Q: What does PW91 give for titanium mononitride?
A: The bulk modulus K is 278 GPa.
In the lab, TiN (Fm-3m) shows a bulk modulus of 270 GPa (polycrystal, 298 K).

Task: estimate the PBEsol result for CsCl-type caesium iodide (-2.4% (110) biaxial strain).
Answer: strain energy per atom 4.966 meV/atom and direction-averaged in-plane stress σip (positive for tension) -0.750 GPa

Q: What does PET-OMAD-S (machine-learned potential) give for Hg1 Mg2 Se1 Te2 (I-4m2)?
A: The C44 is 16.63 GPa, the Poisson's ratio (Hill) is 0.375, the longitudinal wave velocity of the polycrystalline aggregate is 3.215 km/s, the polycrystalline transverse sound velocity is 1.438 km/s and the Debye temperature (elastic) is 153.4 K.

Task: estimate the GLLB-SC result for a sheet of VReS4 (-2% biaxial strain in its plane) (remark: doubtful).
Answer: hole effective mass mh* harmonically averaged over directions 1.598 m0

Task: estimate the PET-MAD-S 1.6 (machine-learned potential) result for As1 In1 S2 (P-6m2).
Answer: atomic volume 22.4 Å³ per atom

Q: What does PBEsol give for ordered LiCl0.75Br0.25 (C2/m) (remark: doubtful)?
A: The hole effective mass mh* harmonically averaged over directions is 1.020 m0.

Q: What does GFN1-xTB (tight binding) give for a sheet of CuCl?
A: The lowest Γ-point phonon frequency excluding acoustic modes (imaginary reported as negative) is 24.77 cm⁻¹.

Task: estimate the PET-OMAD-S (machine-learned potential) result for ordered Sc0.8Ga0.2N (C2/m) (remark: without LO-TO splitting).
Answer: top zone-centre optical mode 626 cm⁻¹

Q: What does GW (G0W0@PBE) give for cubic cesium lead tribromide (Pm-3m) (shear strain of +4.5% between the [110] and [001] directions)?
A: The calculated E_gap is 2.47 eV.

Task: estimate the LDA result for ordered MoSSe0.5Te0.5 (P3m1).
Answer: hole effective mass mh* harmonically averaged over directions 0.929 m0

Task: estimate the HSE06 result for La2GeCl2 (R-3m).
Answer: calculated E_gap 0.57 eV

Q: What does r2SCAN give for C1 Mo4 N3 Ti8 (P-3m1) (at a pressure of 16 GPa)?
A: The density of states N(E) averaged over approximately EF ± 0.4 eV is 0.768 states/eV per atom.

Q: What does PET-OMat-S (machine-learned potential) give for NbAs2 (C2/m)?
A: The heat of formation is -0.48 eV atom⁻¹.

Task: estimate the r²SCAN+D3(BJ) result for ε-indium(II) selenide.
Answer: atomic volume 29.6 Å³ per atom

Task: estimate the PBEsol result for Al4 Cu1 Mg1 O8 (F-43m) (uniaxially strained by -2% along [001]).
Answer: atomic volume 9.4 Å³ per atom

Q: What does PBEsol give for ordered ThSbSe0.5S0.5 (P21/m) (at a pressure of 3 GPa)?
A: The atomic volume is 24.2 Å³ per atom.